Computed values

HfI4 adsorbed on a full inhibitor layer of trimethoxy(propyl)silane (bound by Si(nPr)(OMe)3 + H* → SiC5H13O2* + CH4O; 2.8 per nm²) on amorphous SiO₂ surface with an OH density of 4.1 nm⁻² (surface cell area 1.45 nm², p = 10 Pa) was studied in transition-state theory on r2SCAN+rVV10 (remark: not checked against measurements; one patch of a glass that a learned potential made; the slab has a lower form; with estimated vibrations), where its log10 of the equilibrium fractional coverage by the intact molecule, ignoring reactions (250 °C) equals -10.0.